First-principles data

We ran r2SCAN+rVV10 on Na(HF)2F·H2O [C2221] and found that its density is 1.88 g/cm³ and its cohesive energy is 3.57 eV/atom. We ran r2SCAN+rVV10 on RuClF4 [C2/m] and found that its density is 3.80 g/cm³, its energy above competing phases is 45 meV/atom and its cohesive energy is 3.58 eV/atom. We ran r²SCAN on V3SiC [Cmcm] and found that its density is 5.59 g/cm³, its energy above competing phases is 26 meV/atom, its cohesive energy is 5.89 eV/atom and its states at Fermi level is 0.58 per eV per atom. When Ni3GeP2 [Cc] (non-spin-polarized) is calculated with r²SCAN, the density is 6.80 g/cm³, the cohesive energy is 4.51 eV/atom and the states at Fermi level is 0.33 per eV per atom. We ran r²SCAN on Mn2Cr4Se7S [R3m] and found that its density is 5.05 g/cm³, its energy above competing phases is 4 meV/atom and its cohesive energy is 3.85 eV/atom. When SrMgH4 [Cmc21] is calculated with PBE, the density is 2.56 g/cm³, the energy above competing phases is -7 meV/atom and the cohesive energy is 2.42 eV/atom. When AcHCl2 [P63/mmc] is calculated with rev-vdW-DF2, the density is 5.04 g/cm³ and the energy above competing phases is 21 meV/atom. When NaAlS2 [Pna21] is calculated with PBE, the density is 2.01 g/cm³, the energy above competing phases is -73 meV/atom and the cohesive energy is 3.88 eV/atom. When Cs2BeSiO4 [F-43m] is calculated with r2SCAN+rVV10, the density is 5.33 g/cm³, the energy above competing phases is 27 meV/atom and the cohesive energy is 5.35 eV/atom. When Li2TcI6 [P-31m] is calculated with r2SCAN+rVV10, the density is 4.95 g/cm³, the energy above competing phases is 6 meV/atom and the cohesive energy is 2.81 eV/atom. When CsNi3S4 [P6/mmm] is calculated with PBE, the density is 3.70 g/cm³, the energy above competing phases is -5 meV/atom, the cohesive energy is 4.01 eV/atom and the states at Fermi level is 0.97 per eV per atom. When Na5VO4(SO4) [Pmn21] is calculated with r²SCAN, the density is 2.36 g/cm³, the energy above competing phases is 21 meV/atom and the cohesive energy is 4.53 eV/atom. When (PCl4)(ICl2) [P-421m] is calculated with r2SCAN+D4, the density is 2.49 g/cm³ and the energy above competing phases is -23 meV/atom. In experiments on it, the density is 2.53 g/cm³ (tetragonal, single crystal, X-ray density from lattice constants, X-ray diffraction). We ran r²SCAN on Na2CuFe3O8 [P2] and found that its density is 4.08 g/cm³, its energy above competing phases is 29 meV/atom and its cohesive energy is 4.50 eV/atom. We ran PBEsol on CoTi2S4 [Fd-3m] and found that its density is 4.04 g/cm³ and its states at Fermi level is 0.68 per eV per atom. When Lu7Pd2Te2 [Imm2] is calculated with PBE, the density is 9.90 g/cm³, the energy above competing phases is -15 meV/atom, the cohesive energy is 4.57 eV/atom and the states at Fermi level is 0.83 per eV per atom. We ran r²SCAN on hcp elemental lithium [P63/mmc] and found that its density is 0.55 g/cm³, its energy above competing phases is -1 meV/atom, its cohesive energy is 1.58 eV/atom and its states at Fermi level is 0.46 per eV per atom. When Li (P63/mmc) is measured, the density is 0.544 g/cm³ (hcp, 78 K, X-ray diffraction). When Li (Im-3m) is measured, the cohesive energy is 1.67 eV per atom (sublimation energy). We ran r²SCAN on AgCuCl2 [R-3m] and found that its density is 4.04 g/cm³ and its cohesive energy is 2.88 eV/atom. We ran PBEsol on Zr5TiO2 [Pmm2] and found that its density is 6.73 g/cm³ and its states at Fermi level is 0.51 per eV per atom. We ran r²SCAN on thallium tetracyanoborate [I41/a] and found that its density is 2.98 g/cm³, its energy above competing phases is 487 meV/atom and its cohesive energy is 5.58 eV/atom. Experiment gives it a density of 2.895 g/cm³ (tetragonal, calculated from X-ray cell). When Y7Ni8Zn14 [Fm-3m] is calculated with r²SCAN, the density is 6.92 g/cm³, the cohesive energy is 3.36 eV/atom and the states at Fermi level is 0.424 per eV per atom. We ran PBEsol on RbAu3Se2 [P-3m1] and found that its density is 8.25 g/cm³. When RbFe2OCl5 [P-1] is calculated with r2SCAN+U, the density is 2.48 g/cm³ and the energy above competing phases is 34 meV/atom. When PSI3 [P21/m] is calculated with r2SCAN+D4, the density is 3.60 g/cm³. We ran r2SCAN+rVV10 on Pb2Be(BO3)2 [C2] and found that its density is 6.01 g/cm³, its energy above competing phases is 59 meV/atom and its cohesive energy is 5.82 eV/atom. When SmRu [Pm-3m] is calculated with PBE, the density is 10.01 g/cm³, the energy above competing phases is 98 meV/atom and the states at Fermi level is 0.65 per eV per atom. When MgZnPo2 [I-42d] is calculated with r²SCAN, the density is 6.16 g/cm³, the energy above competing phases is 14 meV/atom and the cohesive energy is 2.41 eV/atom. We ran r2SCAN+U on NaFe2F7 [C2/c] and found that its density is 3.14 g/cm³ and its energy above competing phases is 37 meV/atom. When LiBaLaBeO4 [Cmc21] is calculated with PBE, the density is 5.67 g/cm³, the energy above competing phases is 133 meV/atom and the cohesive energy is 5.60 eV/atom. We ran r²SCAN on CsCeNb2O7 [P4/mmm] and found that its density is 5.52 g/cm³, its energy above competing phases is 19 meV/atom and its cohesive energy is 6.47 eV/atom. We ran r²SCAN on CeRhAs [F-43m] and found that its density is 8.19 g/cm³, its energy above competing phases is 170 meV/atom and its cohesive energy is 5.18 eV/atom. When AgVCl6 [R-3] is calculated with r²SCAN, the density is 3.39 g/cm³, the energy above competing phases is 31 meV/atom and the cohesive energy is 2.97 eV/atom.